Simulation summary

We ran r²SCAN on inverse perovskite Ca3SnO and found that its ν_VRH is 0.169, its polycrystalline longitudinal elastic wave velocity vl is 5.856 km/s, its transverse elastic wave velocity in the polycrystal is 3.697 km/s and its Debye temperature (elastic) is 429.1 K.
We ran GGA-PBEsol on HfTaWMo [Pmmm] and found that its ν_VRH is 0.376, its polycrystalline longitudinal elastic wave velocity vl is 4.329 km/s, its transverse elastic wave velocity in the polycrystal is 1.931 km/s and its Debye temperature (elastic) is 252.1 K.
When Zn3Si [Pmmm] is calculated with GGA-PBEsol, the ν_VRH is 0.432, the polycrystalline longitudinal elastic wave velocity vl is 4.072 km/s, the transverse elastic wave velocity in the polycrystal is 1.411 km/s and the Debye temperature (elastic) is 196.3 K.
When Pb [Fm-3m] is calculated with DFT-LDA, the ν_VRH is 0.386, the polycrystalline longitudinal elastic wave velocity vl is 2.418 km/s, the transverse elastic wave velocity in the polycrystal is 1.042 km/s and the Debye temperature (elastic) is 114.1 K. As measured, it has a Poisson's ratio of 0.44 (cast), a longitudinal speed of sound of 1960 m/s (298 K, rolled), a transverse speed of sound of 690 m/s (polycrystal, 293 K, isotropic, unbounded solid) and a Debye temperature of 90 K (bulk value, not surface).